Simulation summary

## amorphous form of InGaZnO<sub>4</sub>, H atom (of a hydroxyl; nearest O at 0.986 and 1.85 Å; its O has Zn at 2.04 Å (which has 5 O), Ga at 2.17 Å (6 O), In at 2.32 Å (6 O)) at interstitial H (charge +1; as a hydroxyl; nearest metals Zn at 2.2 Å, In at 2.6 Å, Ga at 2.7 Å, In at 2.8 Å and Ga at 2.9 Å)
LAK on r²SCAN geometries results
remark: such values missed their lab check, which had only other elements; a learned potential made the glass
NQCC C_Q for ²H: 0.228 MHz
quadrupolar asymmetry parameter η<sub>Q</sub>: 0.08